YPd2Si in Pnma by DFT-r2SCAN -> spin polarisation of the current, negative for the minority spin 0.0 %, lowest plasma frequency of any direction 1.90 eV, highest plasma frequency of any direction 2.94 eV, resistivity times mean free path 30.2 10⁻¹⁶ Ω m², resistivity times mean free path, along the best axis 21.4 10⁻¹⁶ Ω m², resistivity times mean free path, along the worst axis 48.6 10⁻¹⁶ Ω m²
Ga2NbSbO8 in P2 by DFT-HSE06 -> computed band gap 4.72 eV
Mo3Al8 in C2/m by DFT-r2SCAN -> formation energy -0.37 eV per atom
TaWO5(ClO2) in P-1 by r2SCAN+rVV10 (remark: without LO-TO splitting) -> highest zone-center phonon frequency 1035 cm⁻¹
K3CuO in Pm-3m by DFT-HSE06 -> computed band gap 1.50 eV
MoTe2 in Pmn21 by r2SCAN+rVV10 -> highest plasma frequency of any direction 1.17 eV, mean plasma frequency within the layers 1.12 eV
TlHCO2 in C2/c by DFT-HSE06 -> computed least direct gap 4.35 eV
MgZr2Re in Fm-3m by anisotropic Eliashberg theory in PBEsol -> superconducting temperature by anisotropic Eliashberg theory 0.1 K
Cs2Al2As2O7 in P-3m1 by a calculation of effective masses (r2SCAN on HSE06's structure, without spin-orbit coupling) -> mean hole mass 8.48 mₑ, density-of-states mass of the electrons 1.75 mₑ, electron mass in the lightest direction 0.86 mₑ, electron mass in the heaviest direction 1.36 mₑ, electrons' distance to the next band at their edge 1.15 eV, density-of-states mass of the holes 17.88 mₑ
SnClF in P21/m, window: 120 400 by perturbation theory for the Raman spectrum (r2SCAN, on rev-vdW-DF2's modes) -> scattering efficiency of the strongest Raman line between 120 and 400 cm⁻¹ 1611.0 10⁻⁹ per cm and steradian, scattering efficiency of all the Raman lines between 120 and 400 cm⁻¹, longitudinal ones aside 1842.1 10⁻⁹ per cm and steradian, share of the strongest Raman line between 120 and 400 cm⁻¹ in the area of all above 50 cm⁻¹, longitudinal ones aside 72 %
C15 CaRh2 by r2SCAN+rVV10 -> net magnetic moment 0.00 μB per atom
MnIrS4 in P21/c by DFT (LDA) -> depth of absorption at 30.4 nm by TDDFT 34.9 nm, depth of absorption at 58.4 nm by TDDFT 6.7 nm, reflectance at 30.4 nm by TDDFT 0.80 %, reflectance at 58.4 nm by TDDFT 32.5 %, depth of absorption at 30.4 nm over that at 58.4 nm 5.2
CaBeAsI in P-3m1 by DFT-r2SCAN -> hole mass in the heaviest direction 21.91 mₑ, holes' distance to the next band at their edge 0.00 eV, electrons' least distance to the next band, among the states near their edge 0.47 eV, holes' least distance to the next band, among the states near their edge 0.00 eV, mean hole mass within the layers in r2SCAN 0.47 mₑ
Ti3B4H in R-3m by DFT-r2SCAN -> density 4.45 g/cm³, energy above competing phases 25 meV/atom, cohesive energy 6.07 eV/atom, states at Fermi level 0.49 per eV per atom
AgSbS2 in C2/c by r2SCAN+rVV10 -> density 5.61 g/cm³, energy above competing phases 22 meV/atom, cohesive energy 3.27 eV/atom [experiment: AgSbS2 (phase not stated): density = 5.2 g/cm³]
K3P4F3 in P2/m, gap: HSE06, wavelength: 589, thickness: 500 by an independent-particle absorption spectrum (r2SCAN, shifted to HSE06's gap) -> computed height of the onset of absorption above the band gap 0.18 eV, spread of the onset of absorption between polarisations 1.55 eV, absorption coefficient at 589 nm 5.70 per μm, limiting solar efficiency of a film 500 nm thick 24.5 %, refractive index at 589 nm 2.40, birefringence at 589 nm 0.535
TlYS2 in R-3m by r2SCAN+rVV10 -> volume 25.8 Å³ per atom
rock-salt PbSe by DFT-r2SCAN -> electronic permittivity 17.59 [experiment: electronic permittivity = 24 (cubic)]
TlInS2-III in P63/mmc by DFT-r2SCAN -> net magnetic moment 0.00 μB per atom
InHfS3Cl in Pmma by r2SCAN+rVV10 -> mean electron effective mass 0.73 electron masses
Ge(NH3)Br2 in Cm by r2SCAN+D4 -> formation energy -0.53 eV per atom
tetragonal TlInSe2 by r2SCAN+rVV10 -> hole mass in the heaviest direction 1.64 mₑ, holes' distance to the next band at their edge 0.98 eV, mean mass of the heavier carrier 0.48 mₑ, contrast between the electrons' and the holes' directions 5.1
NiCN2 in P63/mmc by DFT-r2SCAN -> density 4.18 g/cm³, energy above competing phases 48 meV/atom, cohesive energy 5.42 eV/atom
SrSeO3 in P21/m by r2SCAN+rVV10 -> highest vibration at Γ, without the longitudinal shift 812 cm⁻¹, strongest Raman line between 700 and 1400 cm⁻¹ 740 cm⁻¹, scattering efficiency of the strongest Raman line between 700 and 1400 cm⁻¹ 296.3 10⁻⁹ per cm and steradian, scattering efficiency of all the Raman lines between 700 and 1400 cm⁻¹, longitudinal ones aside 612.0 10⁻⁹ per cm and steradian, share of the strongest Raman line between 700 and 1400 cm⁻¹ in the spectrum's area 38 %
LiMnBr4 in P21/c by r2SCAN+U -> computed band gap 0.14 eV
Ti2Fe3Sb2 in R3m by DFT-r2SCAN -> net magnetic moment 0.00 μB per atom
NaAgTe6 in P4/mmm by r2SCAN+rVV10 -> computed band gap 0.00 eV
Tl2Sb2S in P31m by r2SCAN+rVV10 -> lowest optical vibration at Γ -7 cm⁻¹, highest vibration at Γ, with the longitudinal shift 223 cm⁻¹
LuRh6Ge4 in P-6m2 by DFT-r2SCAN -> density 10.74 g/cm³, energy above competing phases -41 meV/atom, cohesive energy 5.52 eV/atom, states at Fermi level 0.34 per eV per atom
yellow-phase RbSnI3 in Pnma by r2SCAN+rVV10 -> formation energy -1.03 eV per atom
CaCdTi2O6 in R3 by DFT-r2SCAN -> density 5.05 g/cm³, energy above competing phases 23 meV/atom, cohesive energy 5.93 eV/atom
Sc3P in Pnma by DFT-PBE -> formation energy -0.82 eV per atom